Calculated properties

At the HSE06+D3(BJ) level, an oxygen-for-sulfur substitution (site 1 of 4) in trigonal Hf$_4$S$_4$Se$_3$Te in P3m1, No. 156 (substitution level 1/12) shows a density of states within about 0.4 eV of the Fermi energy of 0.121 states/eV per atom.
According to PBEsol, C15 PuIr$_2$ has a density of states within about 0.4 eV of the Fermi energy of 2.126 states/eV per atom, a spin polarisation in the vicinity of the Fermi level of 72.09 % and a largest local spin magnetic moment μ$_{spin}$ of 4.764 Bohr magnetons.
At the PBEsol+SOC level, hexagonal intermetallic Y$_2$Fe$_3$Al in P6$_3$/mmc, No. 194 shows a density of states within about 0.4 eV of the Fermi energy of 1.136 states/eV per atom, a largest local spin magnetic moment μ$_{spin}$ of 1.895 Bohr magnetons and a largest orbital moment magnitude on any atom of 0.066 Bohr magnetons.
According to PBEsol, a cadmium-for-antimony substitution (4-fold site) in tetragonal Sr$_2$Pd$_4$PSb$_3$ in P$\bar{4}$m2, No. 115 (substitution level 1/12) has a density of states within about 0.4 eV of the Fermi energy of 0.486 states/eV per atom.
According to r2SCAN, monoclinic Sc$_6$O$_5$ (scandium oxide) in C2/m, No. 12 has a density of states within about 0.4 eV of the Fermi energy of 0.487 states/eV per atom.
At the optB88-vdW level, Ga substituting for Ge (site 3 of 3) in La2Pt3AgGe4 in C222 (1 in 12) shows a density of states within about 0.4 eV of the Fermi energy of 0.469 states/eV per atom.
According to r2SCAN, tetragonal intermetallic V$_2$WNi in P4/mmm, No. 123 has a density of states within about 0.4 eV of the Fermi energy of 1.142 states/eV per atom.
At the r2SCAN level, a germanium-for-carbon substitution (site 1 of 2) in hexagonal Ta$_4$AlC$_3$ (tantalum aluminum carbide) in P6$_3$/mmc, No. 194 (with 4.17% germanium) shows a density of states within about 0.4 eV of the Fermi energy of 0.308 states/eV per atom.